C on Si's site next to P on Si's site in β-Si3N4 (P63/m) (charge 0, C1 symmetry, atom: the defect's C, with 3 N as neighbours) was studied in r2SCAN meta-GGA, where its largest principal self-force constant with all other atoms frozen equals 36.7 eV/Å², its middle eigenvalue of the on-site force-constant matrix with all other atoms held fixed equals 34.3 eV/Å² and its self-force constant along the softest principal axis with the rest of the lattice frozen equals 6.81 eV/Å².